PBEsol gives Cu16CdGa15Se16S15At (P1) a calculated band gap of 0.34 eV.
HSEsol predicts that ZnBe4O5 (Cmc21) has a volume of 7.5 Å³/atom.